Si_Al defect at the Σ9 (221)[1-10] symmetric tilt GB in CsCl-type NiAl, 4.06 solutes per nm² of boundary
functional: LAK + Landauer transport
remark: the same calculation in r2SCAN missed its lab check on pure metals' clean boundaries; a lower structure may exist; may not be converged
RA_doped − RA_clean: -0.11 fΩ m²
area-normalized resistance: 1.07 fΩ m²
average electron reflection coefficient: 53.1 %
conductance per area from the Landauer formula: 0.4967 ×10¹⁵ S/m²

the reaction 3 Ir(C2H4)2Cp(g) + 5/2 Si2H6(g) → Ir3Si5(s) + 3 CpH(g) + 6 C2H4(g) + 6 H2(g)
functional: ωB97M-V with measured sublimation enthalpies and rev-vdW-DF2's formation energy of the solid
remark: this method missed its lab check
ΔHr at 298 K: -5.85 eV

*Al(C2H5)3Cl → *Al(C2H5)2Cl + *C2H5 on the Al-terminated (110) facet of Al3Ti
functional: rev-vdW-DF2
remark: this method missed its lab check; an earlier saddle may be higher; only an estimate, as no saddle converged; further bonds break past the saddle
activation barrier relative to the adsorbed reactant: 0.27 eV

F⁻ attack on a SiF3-OSi(OSiH3)3 cluster representing SiO2 with Si–O bond rupture in aqueous medium, 3 extra explicit H2O, [etchant] = 1 M, associative pathway
functional: PBE0-D3(BJ)/SMD//B3LYP-D4
remark: this method missed its lab check; the change with temperature is unreliable
log10 of the Eyring rate constant per bond (s⁻¹) at 80 °C and 1 M etchant: 5.3

Ga_i in amorphous Si3N4, q = +1 e, averaged over the simulation cells
functional: r2SCAN meta-GGA
remark: a learned potential made the glass; an electronic state is unsure
q_Bader(Ga) at the migration saddle: 1.03 e
net spin moment at the transition state of migration: 0 μ_B
nearest-neighbour distance of Ga at the migration saddle point: 1.89 Å
deformation energy of the glass at the diffusion transition state: 5.05 eV

amorphous oxide with a metal composition of In:Ga:Zn = 2:2:1, O atom (bonded to 2 In, 1 Ga and 1 Zn at 1.93 to 2.15 Å), defect-free quenched configuration #3
functional: r²SCAN with semicore states
remark: such values missed their lab check; a learned potential made the glass
C_Q (e²qQ/h) of ¹⁷O: 2.70 MHz

cubic Si (1 1 1) surface (Fd-3m), slab thickness 28.3 Å, relaxed 1×1 surface cell, interlayer spacing at the cut 2.36 Å
functional: r2SCAN meta-GGA
remark: may be a surface state
energy to raise an electron from the highest filled state to the vacuum level: 4.59 eV

clean Al(110) surface after uptake of 17.8 O atoms/nm², reaction 1/2 O2(g) → O(surface), 0.90 nm^2 surface supercell
functional: RPBE//r²SCAN+rVV10
remark: r2SCAN+rVV10 missed its lab check; a rebuilt layer, which a real surface needn't reach
avg. reaction energy, zero to current coverage: -4.32 eV
coverage-averaged reaction energy, 13.3 nm⁻² → this coverage: -4.53 eV

amorphous HfO2 between W(110) electrodes with 6.2 more O per nm², O atom (bonded to 4 Hf at 2.09 to 2.26 Å; 3.6 Å into the amorphous HfO2 from the electrode's outer plane) in a stack
functional: PBEsol ΔSCF on r²SCAN geometries
remark: atoms' shifts narrowly missed their lab check; one small model of the interface; the stack has a lower, rebuilt form; the shift's zero is unsure by a few tenths of an eV
O 1s core-level shift with respect to the mean binding energy in a-HfO2 3–5.5 Å from the metal: 0.02 eV
O 1s ΔBE (initial state only, vs. the a-HfO2 average taken 3–5.5 Å from the metal): 0.03 eV
final-state term of ΔEB(O 1s) relative to the mean line 3–5.5 Å from the metal in a-HfO2: -0.01 eV

β-phase Si3N4(0001) with surface group densities of 6.0 nm⁻² (NH2) and 6.0 nm⁻² (NH), reaction N-Hf(NEtMe)3* + NH3 → N-Hf(NH2)(NEtMe)2* + HNEtMe (co-reactant's ligand exchange; following N-H* + Hf(NEtMe)4 → N-Hf(NEtMe)3* + HNEtMe; the grafted Hf is bonded to one NH and one NH2 of the surface), periodic surface cell, 1.50 nm²
functional: ωB97M-V//r²SCAN+rVV10
remark: not checked against measurements
E_ads before reaction (negative = bound): -0.62 eV
energy of reaction between isolated reactants and isolated products: 0.19 eV
energy of reaction from isolated reactants to isolated products, at the best site identified: -0.10 eV
product-complex energy relative to the separated reactants (products adsorbed, not yet desorbed): -0.02 eV
energy needed to release the adsorbed product into the gas phase: 0.21 eV

amorphous InGaZnO4, Zn atom (bonded to 4 O; 3.51 Å from the defect) at an O vacancy (charge +2; the missing O was bonded to 1 Ga and 2 Zn; nearest metals Zn at 2.2 Å, Ga at 2.5 Å, Zn at 2.8 Å, Ga at 3.1 Å and Ga at 3.5 Å)
functional: LAK on r²SCAN geometries
remark: such values missed their lab check; a learned potential made the glass
⁶⁷Zn C_Q: 23.1 MHz

monoclinic (P21/c) ZrO2 with Y on 6.25% of the cation sites, Ce on 3.12% of the cation sites and compensating vacancies on 1.56% of the O sites, stress-free, one quasi-random Zr29Y2CeO63 cell
functional: r²SCAN+rVV10
shortest cell edge in the pseudocubic setting: 5.159 Å
intermediate-length cell edge in the pseudocubic setting: 5.246 Å
longest pseudocubic lattice constant: 5.310 Å

m-HfO2, O-site S, O site with 3 Hf ligands, mean bond length 2.08 Å, net spin moment 0 μB when the charge is +6 and 1 μB when it is +5, metastable geometry at charge +6
functional: r2SCAN meta-GGA
remark: it has rearranged away from the named sites; the same atoms are lower as another defect; one charge is never the lowest (negative U); an unsure charge correction
mass-weighted lattice relaxation ΔQ between the +6 and +5 charge states: 5.78 amu^½ Å
largest shift in atomic position between the relaxed +6 and +5 charge states: 0.79 Å

gas-phase dissociative electron attachment e⁻ + SiH3(tBu) → SiH3⁻ + tBu
functional: B2GP-PLYP-D3(BJ)//ωB97X-D3(BJ)
remark: not checked against measurements
thermodynamic threshold (T = 0 K): 2.05 eV

gaseous TiCl2(NH2)2, name: diamidodichlorotitanium
functional: binary-encounter-Bethe (BEB) theory on Hartree-Fock orbitals with an ωB97M-V threshold
remark: not checked against measurements; Hartree-Fock's electronic state may differ from DFT's
total electron-impact ionization cross section at 70 eV: 14.2 Å²
total electron-impact ionization cross section at 100 eV: 13.9 Å²
total electron-impact ionization cross section at 200 eV: 11.1 Å²
total electron-impact ionization cross section at 500 eV: 6.56 Å²
total electron-impact ionization cross section at 1000 eV: 3.99 Å²

gaseous MnI(CO)5, name: pentacarbonyliodomanganese
functional: r²SCAN-D4//ωB97X-D3(BJ)
remark: not checked against measurements; probably a little low, as the bonds to iodine come out too short
vertical detachment energy of the anion: 2.41 eV